Simulation summary

| compound | symmetry | case | method | remark | result |
|---|---|---|---|---|---|
| Al2AsSb | Amm2 | - | PBEsol | without LO-TO splitting | highest Γ-point phonon frequency 306 cm^-1 |
| NiCuSrF6 | C2 | neutral missing F atom (site 3 of 3), 27-atom cell | PBEsol | - | total magnetization of the cell 8 μB; maximum atom-resolved spin moment 1.695 μB |
| NiGa2Al | P21/m | - | PBEsol | - | lattice constant a 3.530 angstrom; lattice parameter b 7.547 angstrom; length of lattice vector c 4.651 angstrom |
| Sn3HfS2Se6 | Pm | Te substituting for S (next to 3 Sn), 1 in 8 | rVV10 | - | substitution energy E_sub 0.67 eV |
| CrNb2ZrC4 | R3m | - | PBEsol | without LO-TO splitting | highest Γ-point phonon frequency 675 cm^-1 |
| IrCa4O6 | R-3c | Ga substituting for Ir, 1 in 4 | B1WC | doubtful: the cells may be in different spin or electronic states, so their differences needn't come from the stated change | calculated largest gap near E_F 2.968 eV |
| Li3AsSSe3 | Cm | - | HSE06 | - | hole effective mass (harmonic mean over directions) 1.123 m₀ |
| Sn4AuPd6Cu | P-3m1 | Mg substituting for Au, 1 in 4 | PBEsol | doubtful | substitution energy E_sub -1.07 eV |
| Mo3Ta | Fm-3m | - | PBEsol | - | V/N 15.8 Å³ per atom |
| SrRh2B2 | Fddd | (010) surface, 7.0 Å film | PBEsol+DMFT | - | largest paramagnetic-state d-shell local moment at long times 0.040 μB; max. d-shell μ_inst 1.210 μB; mass enhancement m*/m 1.037 |
| Ni4PtCo4 | I4/mmm | (110)-oriented surface, 21.2 Å film | r2SCAN | doubtful: the run may have ended in a false, metastable or unconverged electronic or spin state | DOS within ~0.2 eV of E_F 0.832 states/eV per atom; spin polarization ratio near the Fermi energy -64.20 % |
| Pt5Se9Te | P3m1 | - | HSE06+D3(BJ) | - | DOS within ~0.4 eV of E_F 0.179 states/eV per atom |
| In2MgSr2 | P4/mbm | (100)-oriented surface, 15.8 Å film | PBEsol | - | specific surface energy 0.68 J m⁻² |
| Sc4GaC2Bi | P-6m2 | neutral Bi vacancy, 32-atom cell | rVV10 | - | DOS within ~0.4 eV of E_F 0.470 states/eV per atom |
| Cu2Ti | P63/mmc | (10-10)-oriented surface, 8.3 Å film | EAM (force field) | - | specific surface energy 1.64 J m⁻² |
| Al3In4N7 | I-4m2 | Pb substituting for In (site 1 of 2), 25% Pb | optB88-vdW | doubtful | total magnetization of the cell 0.056 μB; maximum atom-resolved spin moment 0.016 μB |
| Au3Rb2CsSb2 | C2/m | - | PET-MAD-S 1.6 (machine-learned potential) | - | V/N 34.1 Å³ per atom |
| Zr3SiGe2 | C2/c | - | mBEEF | - | calculated energy gap 0.00 eV |
| ZrYAs | I4/mmm | (100)-oriented surface, 4.0 Å film | r2SCAN | - | DOS within ~0.2 eV of E_F 1.362 states/eV per atom |
| Al2Ti2Hf | - | film with its surfaces parallel to the (100) planes, about 7 Å thick (on the ordered crystal's own axes), with Ga for the outermost Al | HSE12s | - | calculated energy gap 0.00 eV |
| Ga2In6P3As5 | P1 | neutral antisite Ga on the P sublattice (next to 2 Ga and 2 In), 32-atom cell, from the pure elements | HSE06 | doubtful: it includes the strain energy of another functional's geometry | formation energy E_f 2.40 eV |
| Ta5Ba2O9 | P4/mmm | neutral missing O atom (site 1 of 4), 32-atom cell | r2SCAN | - | average outward displacement of the defect's nearest neighbors 0.004 angstrom; greatest distance moved by any host atom 0.015 angstrom |
| GaNbF6 | P312 | neutral missing F atom, 24-atom cell | HISS | doubtful: differences from other cells or methods may come from unequal k-meshes, smearings or other settings | maximum atom-resolved spin moment 0.538 μB |
| MnCa2N3 | P-1 | (001)-oriented surface, 5.8 Å film | PBEsol+SOC | - | total magnetic moment per atom 0.17 μ_B/atom |